| formula | space group | case | theory | remark | result |
|---|---|---|---|---|---|
| (110)-oriented ScAg₄ surface | No. 87 | 13.8 Å film | MVS | - | density of states within about 0.2 eV of the Fermi level 0.561 states/eV per atom |
| ZrTe₂ | No. 186 | - | r²SCAN+rVV10 | - | density of states within about 0.2 eV of the Fermi level 0.260 states/eV per atom |
| Ir₂Ni | No. 139 | - | vdW-DF-cx | - | density of states within about 0.2 eV of the Fermi level 1.300 states/eV per atom; mean Fermi velocity 4.005 10⁵ m/s |
| (110)-oriented Y₃Au₂Zn surface | No. 123 | 7.5 Å film | hybrid DFT (HSE06) | doubtful | density of states within about 0.2 eV of the Fermi level 0.771 states/eV per atom |
| AuSn3Sb | P21/c | (010) surface, 6.7 Å film | DFT (PBEsol) | - | density of states within about 0.2 eV of the Fermi level 0.381 states/eV per atom |
| Mg4Pt2GaSi | P-6m2 | - | v2-sregTM | - | density of states within about 0.2 eV of the Fermi level 0.163 states/eV per atom |
| AgCu3 | R-3m | - | BEEF-vdW | - | density of states within about 0.2 eV of the Fermi level 0.284 states/eV per atom |
| (110)-oriented Ti₂Mo₂Rh surface | No. 139 | 8.8 Å film | BEEF-vdW | - | density of states within about 0.2 eV of the Fermi level 0.873 states/eV per atom |
| (100)-oriented Zr₃GaO surface | No. 63 | 6.9 Å film | HISS | - | density of states within about 0.2 eV of the Fermi level 0.493 states/eV per atom |
| (001)-oriented Np surface | No. 62 | 5.9 Å film | hybrid DFT (HSE06) | - | density of states within about 0.2 eV of the Fermi level 1.043 states/eV per atom |
| (110)-oriented Zr₅C₂N₃ surface | No. 139 | 4.6 Å film | DFT (r2SCAN) | - | density of states within about 0.2 eV of the Fermi level 0.430 states/eV per atom |
| (0001)-oriented Ti₃Nb₂Al₂ surface | No. 166 | 6.7 Å film | AM05 | - | density of states within about 0.2 eV of the Fermi level 1.558 states/eV per atom |
| (110)-oriented MgNbCo₂ surface | No. 225 | 8.4 Å film | hybrid DFT (HSE06) | - | density of states within about 0.2 eV of the Fermi level 0.464 states/eV per atom; spin polarisation near the Fermi level 2.69 %; largest spin moment on one atom 1.698 μB |
| FePt4Pd | P4/mmm | (110) surface, 7.7 Å film | DFT-LDA | - | density of states within about 0.2 eV of the Fermi level 1.412 states/eV per atom; spin polarisation near the Fermi level 0.76 %; largest spin moment on one atom 3.020 μB |
| MgSc2Sn2 | P4/mbm | - | hybrid DFT (HSE06) | - | density of states within about 0.2 eV of the Fermi level 0.300 states/eV per atom |
| (010)-oriented Ca₄AuSnN₂ surface | No. 38 | 7.0 Å film | DFT (PBEsol) | - | density of states within about 0.2 eV of the Fermi level 0.438 states/eV per atom |
| Ba₃Au | - | (11-20)-cut slab, about 14 Å thick, with Ag for the outermost Au | hybrid DFT (HSE06) | - | density of states within about 0.2 eV of the Fermi level 1.080 states/eV per atom |
| (110)-oriented MoCu₅ surface | No. 123 | 3.6 Å film | DFT (r2SCAN) | - | density of states within about 0.2 eV of the Fermi level 0.550 states/eV per atom |
| (11-20)-oriented TaNiSi surface | No. 166 | 5.8 Å film | DFT (r2SCAN) | - | density of states within about 0.2 eV of the Fermi level 0.689 states/eV per atom |
| Y₃AlSe₂ | - | (001)-cut slab, about 13 Å thick (on the ordered crystal's own axes), with La for the outermost Y | HSE12s | - | density of states within about 0.2 eV of the Fermi level 0.150 states/eV per atom |
| (101)-oriented CaAu₄Ag₂ surface | No. 139 | 8.5 Å film | DFT-LDA | - | density of states within about 0.2 eV of the Fermi level 0.303 states/eV per atom |
| CoAgCu | No. 12 | - | vdW-DF2 | - | density of states within about 0.2 eV of the Fermi level 0.790 states/eV per atom; spin polarisation near the Fermi level -56.55 %; largest spin moment on one atom 1.530 μB |
| (110)-oriented Sc₃PdO surface | No. 63 | 12.7 Å film | DFT (PBEsol) | - | density of states within about 0.2 eV of the Fermi level 0.863 states/eV per atom |
| (100)-oriented TbRu₂P₂ surface | No. 139 | 6.0 Å film | DFT (r2SCAN) | - | density of states within about 0.2 eV of the Fermi level 0.760 states/eV per atom; spin polarisation near the Fermi level -17.98 %; largest spin moment on one atom 6.002 μB |